Computed values

Formula, Symmetry, Theory, Density-of-states mass of the electrons in HSE06 [mₑ]
CdIn4I6, P4/mnc, "HSE06 with spin-orbit coupling where it matters, at 300 K", 0.31
SiSe, Pmna, "HSE06 with spin-orbit coupling where it matters, at 300 K", 0.84